optB88-vdW//rev-vdW-DF2 predicts that C2H2 adsorbed on Al/Ni-terminated NiAl(110) precovered with 12.8 Al per nm² (0.94 nm² cell) (remark: the same calculation in rev-vdW-DF2 missed its lab check on clean surfaces) has an E_ads (negative if bound) of -1.92 eV and an E_ads − E_ads(clean surface), positive if weaker of 0.15 eV.
r²SCAN+rVV10 gives Zr(NMe2)4 adsorbed on hydroxylated monoclinic ZrO2(-111), with 4.5 bridging OH per nm² (coverage 0.75 per nm², intact) (remark: not checked against measurements; a bond of the surface opens) an adsorption energy E_ads (negative = exothermic) of -3.07 eV.
RPBE//rev-vdW-DF2 gives ZrCl3 adsorbed on Si-terminated ZrSi2(021) (axes c < a < b) (remark: the same calculation in rev-vdW-DF2 missed its lab check) an E_ads (negative if bound) of -2.07 eV and an E_form (ref. Zr(s), HCl(g), H₂(g)) of -4.99 eV.
optB88-vdW//rev-vdW-DF2 gives CH₃CH(CH₃)OH/W(110) (remark: the same calculation in rev-vdW-DF2 missed its lab check) an E_ads (negative if bound) of -1.09 eV and a formation energy relative to CH₄(g), H₂O(g) and H₂(g) of 1.03 eV.
RPA+rSE@PBEsol//r²SCAN+rVV10 gives HfCl₄ adsorbed on hydroxylated m-HfO₂(-111), 2.3 terminal + 2.3 bridging OH nm⁻² (not dissociated, surface concentration 0.76E14 cm-2) (remark: not checked against measurements; partly dissociated, with a bond stretched by over 18%; at best metastable, as a reacted form is lower in r2SCAN+rVV10; a bond of the surface opens) an adsorption energy E_ads (negative = exothermic) of -3.17 eV.
RPBE-D3//r²SCAN+rVV10 gives SiMe3(NHSiMe3) adsorbed on fluorinated wurtzite ZnO(10-10), with 11.9 F per nm² (not dissociated, surface concentration 0.50E14 cm-2) (remark: not checked against measurements; the surface is metastable, as it has a lower form; a bond of the surface opens) an adsorption energy E_ads (negative = exothermic) of -1.59 eV.
r²SCAN+rVV10 gives HBr adsorbed at the a-SiO₂ surface with an F density of 4.1 per nm² (not dissociated, surface concentration 0.69E14 cm-2) (remark: not checked against measurements; one small patch, and a learned potential made the glass; the surface is metastable, as it has a lower form) an adsorption energy E_ads (negative = exothermic) of -0.30 eV.
rev-vdW-DF2//r²SCAN+rVV10 gives WF₆ on the rutile SnO₂(110) facet, hydroxylated with 4.7 terminal and 4.7 bridging OH per nm² (not dissociated, surface concentration 0.78E14 cm-2) (remark: not checked against measurements; depends on the slab's thickness) an adsorption energy E_ads (negative = exothermic) of -0.22 eV.
RPBE-D3//r²SCAN+rVV10 predicts that InMe3 adsorbed on β-Si3N4(0001) with 6.0 OH and 6.0 NH per nm² (not dissociated, surface concentration 0.67E14 cm-2) (remark: not checked against measurements; the surface is metastable, as it has a lower form) has an adsorption energy E_ads (negative = exothermic) of -0.61 eV.
RPBE-D3//r²SCAN+rVV10 predicts that GaEt3 adsorbed on hydroxylated anatase TiO2(001), with 4.7 terminal OH per nm² (not dissociated, surface concentration 0.78E14 cm-2) (remark: not checked against measurements; the real surface's reconstruction is left out) has an adsorption energy E_ads (negative = exothermic) of -0.92 eV.
rev-vdW-DF2 gives CF₂ adsorbed on the clean Cu(111) surface (not dissociated, surface concentration 1.14E14 cm-2) (remark: the same calculation in r2SCAN+rVV10 missed its lab check) an adsorption energy E_ads (negative = exothermic) of -1.43 eV.
optB88-vdW//rev-vdW-DF2 predicts that RuO₄/Ru(10-15) (remark: the same calculation in rev-vdW-DF2 missed its lab check) has an E_ads (negative if bound) of -6.55 eV and an E_form (ref. Ru(s), H₂O(g), H₂(g)) of -0.46 eV.
optB88-vdW//rev-vdW-DF2 predicts that Cu(dmap)2 adsorbed on Al-terminated θ-CuAl2(001) precovered with 1.6 dmap per nm² (1.83 nm² cell, dmap: 1-dimethylamino-2-propoxide) (remark: the same calculation in rev-vdW-DF2 missed its lab check on clean surfaces; the layer rearranges into a higher form than its reference, and a lower one may exist) has an E_ads (negative if bound) of -3.93 eV and an E_ads − E_ads(clean surface), positive if weaker of 0.91 eV.
ωB97M-V//r²SCAN+rVV10 predicts that VOCl3 adsorbed on hydroxylated α-Al2O3(0001), with 15.3 bridging OH per nm² (coverage 0.73 per nm², intact) (remark: not checked against measurements) has an adsorption energy E_ads (negative = exothermic) of -0.51 eV.
rev-vdW-DF2 gives RuF3 adsorbed on Al-terminated RuAl(100) precovered with 4.7 I per nm² (1.07 nm² cell) (remark: this method missed its lab check on clean surfaces) an E_ads (negative if bound) of -6.56 eV.
r²SCAN+rVV10//rev-vdW-DF2 gives CO adsorbed on O-precovered Rh(111) with 6.0 O atoms per nm² (simulation cell of 1.01 nm² in the surface plane) (remark: the same calculation in rev-vdW-DF2 missed its lab check on clean surfaces; the slab's lower magnetic state isn't used) an E_ads (negative if bound) of -2.12 eV and an E_ads − E_ads(clean surface), positive if weaker of 0.18 eV.
RPBE//rev-vdW-DF2 predicts that MoO2(acac)2 adsorbed on Mo(321) (acac: acetylacetonate) (remark: the same calculation in rev-vdW-DF2 missed its lab check; some starts fell apart, so it may be short-lived) has an E_ads (negative if bound) of -3.27 eV and a ΔE_form (ref. Mo(s), CH₄(g), H₂O(g), H₂(g)) of 8.99 eV.
HSE06-D3//r²SCAN+rVV10 gives ClF₃ adsorbed on fluorinated β-Ga₂O₃(010) with 2.9 terminal and 8.7 bridging F per nm² (not dissociated, surface concentration 0.73E14 cm-2) (remark: not checked against measurements; the surface is metastable, as it has a lower form) an adsorption energy E_ads (negative = exothermic) of -1.18 eV.
r²SCAN+rVV10 gives CF₃/NH-terminated TiN(111), NH filling the next N layer (not dissociated, surface concentration 1.08E14 cm-2) (remark: not checked against measurements; an idealized termination; a bond of the surface opens) an adsorption energy E_ads (negative = exothermic) of -2.42 eV.
vdW-DF2 gives CH₃ adsorbed on the clean Ir(111) surface (not dissociated, surface concentration 0.98E14 cm-2) (remark: the same calculation in r2SCAN+rVV10 missed its lab check) an adsorption energy E_ads (negative = exothermic) of -1.76 eV.
RPBE//rev-vdW-DF2 predicts that CH₂NH/Pt(111) (remark: the same calculation in rev-vdW-DF2 missed its lab check) has an E_ads (negative if bound) of -0.61 eV and a formation energy relative to CH₄(g), NH₃(g) and H₂(g) of 1.85 eV.
HSE06-D3//r²SCAN+rVV10 predicts that TiCl₄ adsorbed on bare tetragonal SrTiO₃(001) with SrO termination (not dissociated, surface concentration 0.83E14 cm-2) (remark: not checked against measurements; the real surface's reconstruction is left out; a bond of the surface opens) has an adsorption energy E_ads (negative = exothermic) of -5.03 eV.
HSE06-D3//r²SCAN+rVV10 predicts that SiCl₄ on an unpassivated rutile GeO₂(110) surface (not dissociated, surface concentration 0.93E14 cm-2) (remark: not checked against measurements; depends on the slab's thickness; at best metastable, as a reacted form is lower in r2SCAN+rVV10) has an adsorption energy E_ads (negative = exothermic) of -0.81 eV.
RPBE//rev-vdW-DF2 predicts that SiCl4 adsorbed on Si-terminated IrSi(011) (axes b < a < c) (remark: the same calculation in rev-vdW-DF2 missed its lab check) has an E_ads (negative if bound) of 0.28 eV and a formation energy relative to HCl(g), SiH₄(g) and H₂(g) of -2.47 eV.